Crystal & Space group & System & Method & Remark & Result \\
\hline
monoclinic HfO2 & P2_1/c, #14 & substitutional Y on the Hf site (Y_{Hf}), net charge -1 e & DFT (PBEsol) & - & on-site force constant of Y (softest direction) 17.7 eV/Å²; on-site force constant of Y (intermediate direction) 20.3 eV/Å²; on-site force constant of Y (stiffest direction) 21.3 eV/Å² \\
gaseous AlH2(NEtMe) & - & name: (ethylmethylamido)dihydridoaluminium & CCSD(T)//ωB97X-D3(BJ) & not checked against measurements & adiabatic ionization energy 8.12 eV \\
rutile-phase TiO2 containing 2 V in place of Ti and 2 N in place of O per 8 formula units & - & lowest-energy configuration found, relaxed to zero stress, space group P1, ideal rutile axes with a ≤ b, single domain at 0 K and constant strain & DFT-LDA & the same calculation in r2SCAN+rVV10 missed its lab check; the cell is polar, so this may be a frozen ferroelectric's response; undoped rutile TiO2 comes out much too soft & permittivity between fields of ±1 MV/cm (along c) 97.5; polarization induced by 1 MV/cm (along c, in the stiffer sense) 7.10 μC/cm²; energy density stored at 1 MV/cm (along c, in the stiffer sense) 3.39 J/cm³; polarization induced by 1 MV/cm (along c, in the softer sense) 9.98 μC/cm²; energy density stored at 1 MV/cm (along c, in the softer sense) 5.33 J/cm³ \\
a-InGaZnO4 & - & Ga atom (bonded to 5 O; 3.93 Å from the defect) at an O vacancy (charge +2; the missing O was bonded to 1 Ga and 3 Zn; nearest metals Zn at 2.1 Å, Zn at 2.6 Å, Zn at 2.7 Å, Ga at 2.9 Å and In at 3.5 Å) & DFT (r2SCAN) & not checked against measurements; a learned potential made the glass; without the cell's charged background, about 0.2 eV higher per unit of positive charge; with the core hole its sign may differ & initial-state Ga 1s binding-energy shift (relative to its element's mean in the defect-free film) 0.19 eV; initial-state Ga 1s binding-energy shift (relative to the same atom without the defect) 0.08 eV \\
wurtzite AlN & P6_3mc, #186 & H interstitial paired with substitutional Mg on the Al site (H_{i}–Mg_{Al}), most favourable atomic arrangement for each defect charge & HSEsol & not checked against measurements & relaxation volume (charge +1, Fermi level at the valence band top) 7.1 Å³; relaxation volume (charge +1, Fermi level at the conduction band bottom) 14.0 Å³; slope of the formation energy with tensile biaxial strain in the (001) plane (charge +1, Fermi level at the valence band top) -89 meV/%; slope of the formation energy with tensile strain under uniaxial stress along [100] (charge +1, Fermi level at the valence band top, minimum over orientations) -57 meV/%; slope of the formation energy with tensile strain under uniaxial stress along [100] (charge +1, Fermi level at the valence band top, maximum over orientations) -19 meV/% \\
CCHC(O)CHC(ads) → CCHCO(ads) + CHC(ads) on Ru(0001) & - & - & harmonic transition-state theory on r²SCAN+rVV10//rev-vdW-DF2 & the same calculation in rev-vdW-DF2 missed its lab check on barriers & log10 of the forward rate constant in s⁻¹ (200 °C) 1.6; log10 of the forward rate constant in s⁻¹ (300 °C) 3.7; log10 of the forward rate constant in s⁻¹ (400 °C) 5.2; log10 of the backward rate constant in s⁻¹ (300 °C, per site at unit coverages) 3.3 \\
an extra Li atom in amorphous Nb2O5 & - & charge +1, mean over cells' lowest sites & DFT (r2SCAN) & a learned potential made the glass & Bader charge of Li 0.92 e; net spin moment 0 μB \\
In on Si's site with added H near the interface of HfO2/SiO2 on Si0.75Ge0.25(001) strained to Si & - & distance into Si0.75Ge0.25 from interface 1: 3.0 Å (upper (001) face of Si0.75Ge0.25, SiO2 overlayer) & DFT (r2SCAN) & one site in one model; not checked against measurements & binding energy (positive if bound) relative to interstitial H 6.6 Å into the Si0.75Ge0.25 (Fermi level at the VBM of Si0.75Ge0.25) 1.00 eV; binding energy (positive if bound) relative to interstitial H 6.6 Å into the Si0.75Ge0.25 (Fermi level at mid-gap of Si0.75Ge0.25) 1.08 eV; binding energy (positive if bound) relative to interstitial H 6.6 Å into the Si0.75Ge0.25 (Fermi level at the CBM of Si0.75Ge0.25) 0.53 eV \\